Relaxed structures from a DFT study of Na on Zn's site at the perfect basal screw dislocation in ZnO (P63mc)

They can include metastable forms and reference structures, such as a clean host or a free molecule. Learned potentials proposed many of the starting structures, and made any amorphous part.

The defect in the dipole's cell (NaO288Zn287, charge -1), relaxed in r2SCAN:
576
Lattice="16.8602 -15.5683 1.6174 16.7856 15.5684 -1.618 0 0 12.941" pbc="T T T"
O 23.56 7.499 -0.706
Zn 10.479 8.081 -0.65
O 12.345 7.465 -0.466
Zn 21.71 8.103 -0.482
O 21.709 10.088 -0.47
Zn 12.346 10.684 -0.48
O 21.708 4.894 -0.383
Zn 12.356 5.492 -0.394
O 17.955 7.489 -0.384
Zn 16.088 8.103 -0.38
O 16.09 10.078 -0.387
Zn 17.96 10.699 -0.381
O 16.096 4.886 -0.298
Zn 17.966 5.513 -0.292
O 17.956 12.676 -0.306
Zn 16.084 13.294 -0.3
O 12.334 2.271 -0.181
Zn 21.751 2.912 -0.192
O 17.95 2.295 -0.118
Zn 16.091 2.913 -0.118
O 16.143 -0.299 0.138
Zn 18.015 0.329 0.139
O 21.77 -0.301 0.211
Zn 12.386 0.31 0.198
O 26.495 2.207 0.241
O 3.934 2.279 0.205
Zn 30.123 2.908 0.153
O 18.009 -2.891 0.312
Zn 16.142 -2.271 0.301
Zn 23.627 0.395 0.33
O 12.395 -2.904 0.381
Zn 21.76 -2.263 0.413
O 10.541 -0.311 0.412
Zn 7.712 2.851 0.459
O 23.617 -2.892 0.628
Zn 10.533 -2.28 0.579
O 7.713 4.828 0.589
Zn 26.371 5.49 0.573
O 10.538 -5.489 0.662
Zn 23.622 -4.862 0.663
O 27.345 -5.514 0.947
Zn 24.517 8.042 0.936
Zn 6.797 -4.879 0.967
O 6.787 -2.889 1.007
Zn 27.343 -2.276 1.044
O 24.538 5.078 1.02
Zn 9.547 5.464 1.007
O 9.543 7.44 0.968
O 20.761 7.491 1.135
O 13.287 10.066 1.138
Zn 20.769 10.698 1.149
O 29.208 -2.917 1.233
Zn 4.926 -2.284 1.221
O 27.36 -0.33 1.231
O 13.295 4.871 1.223
Zn 20.779 5.507 1.236
O 15.151 7.479 1.238
Zn 13.283 8.093 1.152
Zn 18.899 8.104 1.234
O 18.897 10.084 1.236
Zn 15.15 10.696 1.232
Zn 6.782 0.338 1.288
O 9.485 2.234 1.255
Na 24.599 2.87 1.349
O 18.901 4.897 1.325
Zn 15.161 5.504 1.319
O 15.149 12.669 1.316
Zn 18.896 13.294 1.314
O 4.938 -0.306 1.429
Zn 29.192 0.315 1.419
O 20.755 2.298 1.428
Zn 13.283 2.903 1.438
O 32.958 -0.303 1.483
Zn 1.177 0.32 1.491
O 15.145 2.287 1.498
Zn 18.903 2.92 1.494
O 15.21 -13.281 1.732
Zn 18.936 -12.656 1.746
O 13.336 -0.308 1.819
O 18.954 -0.293 1.758
Zn 15.2 0.318 1.753
Zn 20.834 0.348 1.821
O 29.212 2.273 1.782
Zn 4.879 2.907 1.825
O 18.952 -10.683 1.912
Zn 15.213 -10.063 1.91
O 15.203 -2.896 1.92
Zn 18.954 -2.263 1.927
Zn 27.34 2.883 1.881
O 13.354 -10.688 1.993
Zn 20.817 -10.064 2.001
O 15.21 -8.087 1.994
Zn 18.949 -7.469 2.004
O 18.948 -5.497 2.003
Zn 15.208 -4.871 2.002
O 20.807 -2.916 2.018
Zn 13.334 -2.28 1.996
O 24.585 -0.26 2.022
Zn 9.55 0.319 2.019
O 20.816 -8.091 2.105
Zn 13.337 -7.472 2.077
O 13.344 -5.494 2.094
Zn 20.82 -4.884 2.089
O 6.709 2.24 2.051
O 9.611 -8.074 2.248
O 9.575 -2.902 2.199
Zn 24.557 -2.226 2.238
O 27.343 4.848 2.191
Zn 6.764 5.466 2.21
Zn 24.551 -7.488 2.3
O 24.553 -5.514 2.281
Zn 9.584 -4.889 2.283
O 7.735 -5.514 2.579
Zn 26.403 -4.87 2.566
Zn 7.744 -2.267 2.632
O 10.502 4.845 2.625
Zn 23.573 5.503 2.637
O 23.555 7.503 2.574
Zn 10.48 8.083 2.583
O 26.385 -2.902 2.659
O 3.977 -2.89 2.836
Zn 26.343 0.36 2.826
Zn 12.356 5.492 2.841
O 12.345 7.465 2.769
Zn 21.702 8.106 2.757
O 16.09 10.079 2.849
O 21.708 10.09 2.767
Zn 12.342 10.693 2.754
Zn 30.137 -2.276 2.852
O 7.793 -0.289 2.863
Zn 10.481 2.884 2.873
O 16.095 4.886 2.937
O 21.701 4.902 2.866
Zn 17.966 5.513 2.94
O 17.956 7.49 2.852
Zn 16.088 8.103 2.855
Zn 17.96 10.7 2.854
O 17.956 12.676 2.93
Zn 16.085 13.295 2.934
O 30.153 -0.31 3.035
O 2.124 -0.301 3.105
Zn 3.989 0.325 3.055
Zn 32.009 0.32 3.102
O 23.372 2.151 3.093
O 12.335 2.271 3.054
O 17.95 2.295 3.113
Zn 16.089 2.913 3.114
Zn 21.641 2.924 3.094
O 18.002 -13.281 3.363
Zn 16.134 -12.658 3.353
O 16.14 -0.3 3.373
Zn 12.386 0.31 3.432
Zn 18.013 0.328 3.372
O 3.935 2.278 3.44
Zn 30.119 2.915 3.4
O 16.15 -10.685 3.529
Zn 18.014 -10.063 3.53
O 18.009 -2.894 3.545
Zn 16.142 -2.272 3.536
O 21.701 -0.355 3.455
O 26.29 2.281 3.52
O 21.756 -10.69 3.618
Zn 12.4 -10.072 3.609
O 18.013 -8.089 3.623
Zn 16.144 -7.465 3.611
O 16.147 -5.49 3.621
Zn 18.016 -4.867 3.619
O 12.395 -2.906 3.615
Zn 21.736 -2.306 3.647
O 10.541 -0.311 3.646
Zn 23.554 0.307 3.645
O 12.401 -8.093 3.694
Zn 21.76 -7.476 3.722
O 21.759 -5.501 3.714
Zn 12.398 -4.882 3.709
Zn 7.713 2.852 3.693
Zn 10.534 -2.28 3.809
O 7.714 4.829 3.823
Zn 26.362 5.459 3.798
O 23.615 -8.125 3.92
Zn 10.53 -7.479 3.876
O 10.537 -5.494 3.908
Zn 23.621 -4.861 3.896
O 23.61 -2.888 3.862
O 27.345 -5.512 4.179
Zn 6.796 -4.881 4.192
O 6.788 -2.891 4.242
Zn 9.547 5.467 4.242
O 9.542 7.443 4.203
Zn 24.52 8.09 4.178
Zn 27.337 -2.25 4.271
O 24.532 4.85 4.265
O 27.342 -0.287 4.44
O 20.757 7.495 4.378
Zn 13.282 8.096 4.385
O 13.285 10.069 4.369
Zn 20.77 10.697 4.387
O 29.197 -2.904 4.467
Zn 4.927 -2.285 4.456
Zn 6.783 0.339 4.521
O 9.486 2.234 4.489
Zn 24.494 2.867 4.463
O 13.295 4.871 4.458
Zn 20.766 5.516 4.482
O 15.15 7.48 4.473
Zn 18.894 8.107 4.472
O 18.898 10.085 4.472
Zn 15.15 10.698 4.466
O 15.147 12.672 4.55
Zn 18.897 13.293 4.548
Zn 29.19 0.324 4.646
O 18.892 4.9 4.564
Zn 15.16 5.505 4.554
O 4.939 -0.307 4.664
O 32.959 -0.301 4.716
Zn 1.179 0.32 4.725
O 15.146 2.288 4.733
O 20.69 2.283 4.721
Zn 13.283 2.904 4.673
Zn 18.857 2.927 4.75
O 15.202 -13.281 4.973
Zn 18.937 -12.656 4.981
O 18.926 -0.305 5.003
Zn 15.2 0.318 4.989
O 29.156 2.286 5.008
O 18.953 -10.683 5.148
Zn 15.21 -10.062 5.145
O 13.336 -0.308 5.054
Zn 20.797 0.335 5.059
Zn 4.88 2.908 5.058
Zn 27.286 2.899 5.141
O 13.349 -10.685 5.231
Zn 20.817 -10.062 5.236
O 15.21 -8.086 5.23
Zn 18.948 -7.468 5.24
O 18.947 -5.494 5.24
Zn 15.207 -4.872 5.237
O 15.202 -2.897 5.154
Zn 13.333 -2.28 5.231
Zn 18.943 -2.272 5.166
O 20.815 -8.09 5.341
Zn 13.337 -7.474 5.31
O 13.343 -5.497 5.329
Zn 20.818 -4.882 5.334
O 20.802 -2.912 5.279
O 24.6 -0.299 5.286
Zn 9.551 0.319 5.253
O 6.71 2.241 5.285
O 9.577 -2.891 5.434
O 27.329 4.863 5.428
Zn 6.765 5.467 5.444
O 9.584 -8.118 5.487
Zn 24.551 -7.483 5.535
O 24.554 -5.507 5.517
Zn 9.589 -4.871 5.519
Zn 24.559 -2.26 5.482
O 7.738 -5.49 5.82
Zn 26.408 -4.869 5.799
O 23.572 7.463 5.793
Zn 10.479 8.084 5.819
O 26.399 -2.899 5.888
Zn 7.742 -2.263 5.864
O 10.502 4.846 5.859
Zn 23.582 5.476 5.88
O 12.344 7.467 6.003
Zn 21.717 8.097 5.991
O 21.715 10.081 6.002
Zn 12.345 10.692 5.989
O 3.979 -2.891 6.073
Zn 30.136 -2.271 6.084
O 7.793 -0.286 6.098
Zn 26.357 0.345 6.074
O 23.523 2.254 6.146
Zn 10.48 2.885 6.108
O 21.71 4.892 6.095
Zn 12.355 5.493 6.075
O 17.954 7.491 6.09
Zn 16.087 8.105 6.091
O 16.09 10.08 6.082
Zn 17.959 10.701 6.09
O 16.092 4.887 6.173
Zn 17.96 5.516 6.183
O 17.957 12.677 6.164
Zn 16.086 13.296 6.167
O 2.127 -0.301 6.338
O 30.15 -0.302 6.259
Zn 3.991 0.327 6.289
Zn 32.009 0.321 6.333
O 12.334 2.273 6.289
Zn 21.694 2.912 6.296
O 17.932 2.293 6.372
Zn 16.075 2.915 6.359
O 18.003 -13.281 6.598
Zn 16.137 -12.655 6.587
O 16.131 -0.302 6.613
Zn 18.001 0.327 6.618
Zn 30.106 2.915 6.618
O 21.748 -0.303 6.686
Zn 12.387 0.312 6.668
O 3.938 2.279 6.673
O 16.15 -10.683 6.763
Zn 12.393 -10.069 6.843
Zn 18.014 -10.06 6.765
Zn 16.144 -7.464 6.847
O 18.004 -2.894 6.789
Zn 16.137 -2.273 6.773
O 26.317 2.265 6.789
O 21.757 -10.689 6.852
O 12.395 -8.091 6.926
O 18.013 -8.086 6.86
O 16.146 -5.49 6.857
Zn 12.395 -4.884 6.943
Zn 18.015 -4.867 6.858
O 12.393 -2.908 6.85
Zn 21.75 -2.271 6.885
O 10.541 -0.307 6.882
Zn 23.594 0.361 6.858
Zn 7.713 2.853 6.928
Zn 21.761 -7.476 6.958
O 21.76 -5.502 6.953
Zn 10.534 -2.274 7.047
Zn 26.375 5.476 7.048
Zn 10.524 -7.486 7.103
O 10.534 -5.502 7.138
Zn 23.62 -4.863 7.137
O 23.609 -2.891 7.107
O 7.714 4.83 7.058
O 23.615 -8.124 7.154
O 27.346 -5.51 7.415
Zn 6.793 -4.864 7.433
O 9.543 7.442 7.437
Zn 24.518 8.086 7.407
O 6.787 -2.88 7.478
Zn 27.344 -2.26 7.51
O 24.546 4.861 7.501
Zn 9.547 5.465 7.477
O 20.765 7.49 7.607
Zn 13.282 8.095 7.621
O 13.288 10.067 7.603
Zn 20.772 10.694 7.62
O 29.205 -2.906 7.701
Zn 4.924 -2.279 7.692
O 27.357 -0.298 7.675
O 9.485 2.237 7.725
Zn 24.555 2.881 7.688
O 13.293 4.873 7.693
Zn 20.773 5.511 7.713
O 15.15 7.48 7.708
Zn 18.901 8.106 7.706
O 18.9 10.084 7.706
Zn 15.151 10.698 7.702
Zn 6.783 0.341 7.757
O 18.901 4.896 7.796
Zn 15.157 5.506 7.791
O 15.153 12.671 7.784
Zn 18.897 13.293 7.784
O 4.938 -0.303 7.901
O 32.962 -0.301 7.945
Zn 29.2 0.322 7.884
O 20.746 2.293 7.925
Zn 13.277 2.905 7.911
Zn 1.182 0.32 7.958
O 15.138 2.287 7.975
Zn 18.895 2.92 7.977
O 15.191 -13.278 8.199
Zn 18.941 -12.654 8.213
O 18.948 -0.296 8.235
Zn 15.195 0.319 8.229
O 29.177 2.285 8.24
O 13.333 -0.309 8.291
Zn 20.817 0.344 8.3
Zn 4.879 2.908 8.294
O 18.954 -10.682 8.382
Zn 15.207 -10.061 8.378
O 15.2 -2.896 8.393
Zn 18.948 -2.267 8.402
Zn 27.32 2.908 8.4
O 13.345 -10.684 8.461
Zn 20.819 -10.062 8.47
O 15.207 -8.085 8.464
Zn 13.336 -7.47 8.541
Zn 18.952 -7.462 8.475
O 18.953 -5.489 8.476
Zn 15.207 -4.871 8.473
O 20.811 -2.893 8.509
Zn 13.331 -2.28 8.466
O 24.606 -0.275 8.506
Zn 9.551 0.323 8.489
O 6.709 2.242 8.52
O 20.816 -8.091 8.576
O 13.342 -5.494 8.563
Zn 20.822 -4.867 8.568
O 9.586 -8.107 8.722
O 9.576 -2.893 8.668
Zn 24.56 -2.239 8.719
O 27.34 4.872 8.668
Zn 6.764 5.467 8.68
Zn 24.552 -7.486 8.771
O 24.556 -5.512 8.752
Zn 9.588 -4.874 8.751
O 7.735 -5.496 9.049
Zn 26.407 -4.869 9.035
O 23.572 7.465 9.019
O 26.396 -2.899 9.122
Zn 7.744 -2.258 9.102
O 10.502 4.846 9.095
Zn 23.586 5.478 9.118
Zn 10.48 8.082 9.053
O 12.345 7.465 9.239
Zn 21.717 8.095 9.228
O 21.715 10.08 9.235
Zn 12.347 10.687 9.224
O 3.978 -2.893 9.306
Zn 30.142 -2.274 9.32
O 7.793 -0.283 9.334
Zn 26.37 0.347 9.309
O 23.544 2.268 9.308
Zn 10.478 2.886 9.345
O 21.714 4.897 9.328
Zn 12.355 5.493 9.312
O 17.955 7.489 9.32
Zn 16.088 8.104 9.326
O 16.091 10.079 9.318
Zn 17.96 10.7 9.325
O 16.094 4.886 9.406
Zn 17.964 5.513 9.412
O 17.957 12.676 9.4
Zn 16.085 13.295 9.405
O 30.165 -0.306 9.489
Zn 3.988 0.329 9.525
O 12.332 2.273 9.527
Zn 21.716 2.918 9.534
O 2.124 -0.301 9.574
Zn 32.021 0.322 9.567
O 17.947 2.295 9.592
Zn 16.088 2.913 9.589
O 18.006 -13.281 9.828
Zn 16.141 -12.653 9.809
O 16.141 -0.299 9.846
Zn 30.14 2.924 9.84
O 21.768 -0.291 9.921
Zn 12.386 0.312 9.905
Zn 18.012 0.331 9.851
O 3.935 2.28 9.909
O 16.153 -10.681 9.992
Zn 18.017 -10.057 9.998
O 18.008 -2.89 10.022
Zn 16.141 -2.271 10.008
O 26.326 2.267 10.01
O 21.756 -10.689 10.087
Zn 12.404 -10.06 10.08
O 18.015 -8.084 10.093
Zn 16.146 -7.462 10.079
O 16.149 -5.487 10.091
Zn 18.017 -4.863 10.093
O 12.393 -2.906 10.086
Zn 21.759 -2.259 10.122
O 10.54 -0.308 10.117
Zn 23.613 0.386 10.099
O 12.398 -8.084 10.16
Zn 21.76 -7.474 10.193
O 21.76 -5.5 10.184
Zn 12.397 -4.881 10.179
Zn 7.712 2.852 10.164
Zn 10.528 -7.478 10.34
O 23.613 -2.892 10.336
Zn 10.534 -2.274 10.281
O 7.714 4.829 10.294
Zn 26.373 5.481 10.29
O 23.614 -8.125 10.389
O 10.535 -5.495 10.37
Zn 23.621 -4.863 10.369
O 27.348 -5.513 10.647
Zn 24.52 8.097 10.635
Zn 6.793 -4.863 10.666
O 6.786 -2.879 10.711
Zn 27.35 -2.265 10.743
O 24.546 4.856 10.727
Zn 9.547 5.466 10.713
O 9.543 7.442 10.673
O 20.759 7.491 10.839
O 13.288 10.064 10.84
O 29.212 -2.912 10.935
Zn 4.923 -2.279 10.926
O 27.385 -0.309 10.893
Zn 24.56 2.87 10.923
O 13.295 4.872 10.929
Zn 20.772 5.511 10.947
O 15.152 7.478 10.943
Zn 13.283 8.091 10.856
Zn 18.897 8.105 10.94
O 18.899 10.084 10.941
Zn 15.15 10.697 10.937
Zn 20.771 10.696 10.853
Zn 6.782 0.34 10.994
O 9.484 2.235 10.962
O 18.897 4.9 11.029
Zn 15.161 5.503 11.025
O 15.151 12.67 11.021
Zn 18.896 13.293 11.02
O 4.936 -0.302 11.135
Zn 29.218 0.327 11.115
O 20.74 2.299 11.139
Zn 13.282 2.904 11.145
O 32.96 -0.302 11.187
Zn 1.179 0.32 11.196
O 15.145 2.288 11.206
Zn 18.896 2.925 11.207
O 15.217 -13.279 11.428
Zn 18.936 -12.655 11.449
O 13.336 -0.308 11.525
O 18.958 -0.294 11.467
Zn 15.199 0.319 11.461
Zn 20.829 0.357 11.535
O 29.229 2.286 11.453
Zn 4.877 2.907 11.53
O 18.952 -10.683 11.616
Zn 15.219 -10.057 11.613
O 15.202 -2.895 11.626
Zn 18.954 -2.263 11.636
Zn 27.366 2.914 11.608
O 13.358 -10.676 11.691
Zn 20.817 -10.064 11.705
O 15.213 -8.082 11.698
Zn 18.951 -7.463 11.71
O 18.954 -5.489 11.711
Zn 15.21 -4.869 11.708
O 20.815 -2.895 11.738
Zn 13.332 -2.28 11.701
O 24.647 -0.303 11.713
Zn 9.55 0.319 11.726
O 20.815 -8.092 11.81
Zn 13.342 -7.468 11.776
O 13.344 -5.491 11.797
Zn 20.824 -4.867 11.801
O 6.708 2.241 11.756
O 9.576 -2.889 11.902
Zn 24.571 -2.252 11.948
O 27.353 4.886 11.896
Zn 6.763 5.464 11.916
O 9.587 -8.099 11.954
Zn 24.551 -7.487 12.006
O 24.556 -5.512 11.986
Zn 9.591 -4.869 11.986
O 7.737 -5.485 12.279
Zn 26.409 -4.877 12.269
Zn 7.742 -2.264 12.339
O 10.502 4.845 12.33
Zn 23.583 5.496 12.343
O 26.407 -2.91 12.357
O 23.51 2.193 12.439
O 3.978 -2.892 12.54
Zn 26.411 0.351 12.528
Zn 30.137 -2.276 12.559
O 7.792 -0.286 12.569
Zn 10.48 2.884 12.579
O 30.154 -0.308 12.737
O 2.124 -0.301 12.811
Zn 3.988 0.327 12.762
Zn 32.012 0.319 12.808
O 18.005 -13.281 13.067
Zn 16.138 -12.656 13.054
O 16.152 -10.683 13.232
Zn 18.016 -10.061 13.235
O 21.755 -10.69 13.323
Zn 12.415 -10.059 13.314
O 18.014 -8.087 13.327
Zn 16.145 -7.463 13.318
O 16.148 -5.488 13.327
Zn 18.017 -4.863 13.327
O 12.408 -8.081 13.393
Zn 21.761 -7.479 13.426
O 21.763 -5.505 13.415
Zn 12.4 -4.881 13.415
O 23.615 -8.128 13.625
Zn 10.536 -7.474 13.57
